We ran HSE on Gd3Al5O12 in Ia-3d and found that its computed bandgap is 5.99 eV. When it is measured, the optical gap is 5.87 eV (garnet, UV/vis absorption).

When Ga1 Hf2 N1 Zr1 in Cmcm, #63 is calculated with r²SCAN, the computed bandgap is 0.00 eV.

We ran HSE on CdAlON in Pca21 and found that its computed bandgap is 2.46 eV.

When ordered Mg0.5Cd0.5Te in R3m, #160 is calculated with DD-r2SCANH with spin-orbit coupling, the computed bandgap is 2.37 eV.

We ran HSE on Ce1 O8 Th3 in R-3m, #166 and found that its computed bandgap is 3.67 eV.

We ran DD-r2SCANH with spin-orbit coupling on hafnium germanate in I4_1/a, #88 and found that its computed bandgap is 7.21 eV.

When Al2 S5 Se1 Zn3 in R3, #146 is calculated with HSE, the computed bandgap is 3.51 eV.

We ran HSE on ordered GaSe0.75S0.25 in P2_1/m, #11 and found that its computed bandgap is 2.01 eV.

We ran DD-RSH-CAM with spin-orbit coupling on hexagonal lanthanum oxysulfide in P-3m1, #164 and found that its computed bandgap is 4.70 eV.

We ran r²SCAN on Ga2 O6 Sr3 in Cmce, #64 and found that its computed bandgap is 2.26 eV.

We ran r2SCAN+U on Ca1 O18 V13 in P1, #1 and found that its computed bandgap is 0.65 eV.

We ran HSE on As2 Ba2 Mn2 O1 in P6_3/mmc, #194 and found that its computed bandgap is 1.61 eV.